Simulation summary

Q: What does r2SCAN+rVV10 give for Rb2CuMoCl6 in P-6m2, No. 187?
A: The D_calc is 3.69 g/cm³, the signed distance to the hull of all other phases (positive above) is 48 meV/atom and the atomization energy per atom is 3.54 eV/atom.

Q: What does DD-r2SCANH with spin-orbit coupling give for double perovskite Ba2LuNbO6?
A: The calculated electronic band gap is 5.33 eV.

Task: estimate the GGA-PBE result for Gd4ZnAl in I422.
Answer: E_f -0.20 eV/atom

In experiments on RuTe2 (Pa-3), the formation enthalpy is -179 kJ/mol (pyrite type, 298 K).
Task: estimate the r²SCAN result for RuTe2 in Pa-3.
Answer: E_f -0.39 eV/atom

Q: What does G0W0 from r2SCAN, before the exciton give for YAlF6 in Fm-3m?
A: The calculated E_g (G0W0, no excitonic correction) is 12.17 eV.

Task: estimate the r²SCAN result for A15 Ti3Ir (no spin).
Answer: E_f -0.61 eV/atom

Task: estimate the r2SCAN+U result for AgFe2OF5 in Pmma, No. 51.
Answer: cell volume per atom 12.8 A^3/atom

Q: What does r²SCAN give for LiEu2N in R-3m, No. 166?
A: The magnetic moment is 3.66 μB per atom.

Q: What does HSE06 give for CaLaAlO4 in I4mm, No. 107?
A: The calculated smallest direct gap is 4.98 eV, the D_calc is 5.33 g/cm³ and the signed distance to the hull of all other phases (positive above) is 25 meV/atom.

Task: estimate the GGA-PBE result for Ti2TaB6 in R-3m.
Answer: K_0 272 GPa

Task: estimate the r²SCAN result for BaP2N4 in P-31m, No. 162.
Answer: shear modulus 68 GPa and E-modulus 172 GPa

Task: estimate the r²SCAN result for BaMg2CdIn in I4mm.
Answer: D_calc 4.62 g/cm³, atomization energy per atom 2.11 eV/atom and density of states at the Fermi energy 0.62 per eV per atom